Calculations on the (100) face of Ag2BaBi2 [P4/nmm, tetragonal] (7.4 Å thick layer) with DFT (r2SCAN) yield a workfunction of 3.99 eV. With v2-sregTM, we obtain for the (010) surface of Hf2Se3 [C2/c] (22.3 Å film) a workfunction of 4.03 eV. With DFT-PBEsol, we obtain for the (110) face of Al5Co3Ru2 [P4/mmm, tetragonal] (8.2 Å thick layer) a workfunction of 4.85 eV. Calculations on the (111) surface of L12 MnPd3 [Pm-3m] (4.4 Å film) with DFT (r2SCAN) yield a workfunction of 4.92 eV. With DFT (r2SCAN), we obtain for the (010) face of Cu5Pd6Ta [Cmmm, orthorhombic] (11.8 Å thick layer) a workfunction of 4.57 eV. With optB88-vdW, we obtain for the (11-20) face of ordered Hf0.5Zr0.5N [P-6m2, hexagonal] (7.9 Å thick layer) a workfunction of 3.97 eV. With hybrid DFT (HSE06), we obtain for the (10-10) face of AuCu2InSn4 [P-3m1, trigonal] (11.3 Å thick layer) a workfunction of 4.13 eV. With rMS-RPBEl, we obtain for the (101) surface of Au2Cu3 [I4/mmm] (9.0 Å film) a workfunction of 4.50 eV. Calculations on the (10-10) face of HfRu3Zr2 [P-3m1, trigonal] (11.8 Å thick layer) with DFT (r2SCAN) yield a workfunction of 3.38 eV. Calculations on the (110) face of AgW6 [C2/m, monoclinic] (8.1 Å thick layer) with optB88-vdW yield a workfunction of 3.74 eV. Calculations on the (10-10) face of Au2BaSn [R-3m, rhombohedral] (8.2 Å thick layer) with DFT-PBEsol yield a workfunction of 3.40 eV. Calculations on the (11-20) face of AlGa2Ni2 [P-3m1, trigonal] (4.0 Å thick layer) with DFT (LDA) yield a workfunction of 4.87 eV. With r²SCAN+rVV10, we obtain for a free-standing 2D crystal of HfSeTa [P4/nmm, tetragonal] (3 layers thick) a workfunction of 4.04 eV. Calculations on the (100) face of IO5Sr2 [C2, monoclinic] (9.1 Å thick layer) with DFT-PBEsol yield a workfunction of 3.98 eV. Calculations on the (110) face of Al5CuIrNi3 [P4mm, tetragonal] (6.2 Å thick layer) with r²SCAN+rVV10 yield a workfunction of 4.89 eV. Calculations on a free-standing 2D crystal of I6Na2Tc [R-3, rhombohedral] (2 layers thick) with vdW-DF3-opt1 yield a workfunction of 5.93 eV.